LaCu2Al in P63/mmc / MS0 / electronic DOS in a window of about ±0.2 eV centered on the Fermi energy 0.846 states/eV per atom
Ti4PdAg3 in P4/mmm / DFT (LDA) / electronic DOS in a window of about ±0.2 eV centered on the Fermi energy 1.227 states/eV per atom
TaAg2Cu3 in P4mm, No. 99 / DFT-PBEsol / electronic DOS in a window of about ±0.2 eV centered on the Fermi energy 0.509 states/eV per atom
Nb4SiGeC2 in P-6m2 / DFT-PBEsol / electronic DOS in a window of about ±0.2 eV centered on the Fermi energy 0.385 states/eV per atom / VRH shear modulus G 106.3 GPa / isotropic Young's modulus in the Voigt–Reuss–Hill (VRH) scheme 273.2 GPa / elastic constant C11 308.9 GPa / elastic constant C12 138.7 GPa / elastic constant C13 179.9 GPa
Cu2PbTe3 in Imm2, No. 44 / DFT-r2SCAN / electronic DOS in a window of about ±0.2 eV centered on the Fermi energy 0.534 states/eV per atom
Al3Au2Zn in P4/mmm / BLYP / electronic DOS in a window of about ±0.2 eV centered on the Fermi energy 0.267 states/eV per atom
Zr3V2Zn in P4/mmm, No. 123, in the unit cell of Zr3Ti2Zn / vdW-DF-cx / electronic DOS in a window of about ±0.2 eV centered on the Fermi energy 1.528 states/eV per atom
SrCuP in P63/mmc / rSCAN / electronic DOS in a window of about ±0.2 eV centered on the Fermi energy 0.065 states/eV per atom
Ni4Cu3 in R3, No. 146 / rMS-RPBEl / electronic DOS in a window of about ±0.2 eV centered on the Fermi energy 0.811 states/eV per atom / spin polarization around the Fermi energy -54.25 % / maximum local spin moment 0.479 Bohr magnetons
BaSrIr4Ge4 in Cmmm, No. 65, in the unit cell of SrCaIr4Ge4 / DFT-PBEsol / electronic DOS in a window of about ±0.2 eV centered on the Fermi energy 0.282 states/eV per atom
L12 CrPd3 / DFT (LDA) (remark: not the ground state) / electronic DOS in a window of about ±0.2 eV centered on the Fermi energy 1.241 states/eV per atom / Fermi-surface average of vF 2.573 10⁵ m/s / spin polarization around the Fermi energy 60.98 % / maximum local spin moment 2.495 Bohr magnetons
ZrPd3Au2 in Cmmm, No. 65, (001) biaxial strain, ε = -1% / DFT-r2SCAN / electronic DOS in a window of about ±0.2 eV centered on the Fermi energy 0.339 states/eV per atom / ΔE vs. the undeformed cell 2.147 meV per atom / mean in-plane stress σ∥ (positive = tensile) -2.086 GPa
Pt3Al in Pm-3m, No. 221, (110) biaxial strain, ε = +1.6% / HISS+SOC / electronic DOS in a window of about ±0.2 eV centered on the Fermi energy 0.466 states/eV per atom / Fermi-surface average of vF 4.353 10⁵ m/s / ΔE vs. the undeformed cell 9.487 meV per atom / mean in-plane stress σ∥ (positive = tensile) 6.802 GPa
Ti3Mg5 in Pmmm, No. 47 / DFT-r2SCAN / electronic DOS in a window of about ±0.2 eV centered on the Fermi energy 0.645 states/eV per atom / spin polarization around the Fermi energy 4.21 % / maximum local spin moment 1.062 Bohr magnetons
MgHf3N in Pm-3m / r2SCAN+SOC / electronic DOS in a window of about ±0.2 eV centered on the Fermi energy 0.555 states/eV per atom
Ca2RhNi2 in Immm, No. 71 / DFT-PBEsol / electronic DOS in a window of about ±0.2 eV centered on the Fermi energy 0.646 states/eV per atom / VRH shear modulus G 38.79 GPa / isotropic Young's modulus in the Voigt–Reuss–Hill (VRH) scheme 101.1 GPa / intraband plasma frequency ωp (isotropic average) 3.421 eV / direction-averaged resistivity scaling figure of merit (ρ0λ) 20.23 10⁻¹⁶ Ω m² / νH 0.304